Ca2Nb3O8 (C2/m), (110) face by r²SCAN -> surface energy σ 0.67 J/m2
K2(NO2)(NO3) (Ima2), (110) face by r²SCAN (remark: perhaps lowered by a distortion) -> surface energy σ 0.26 J/m2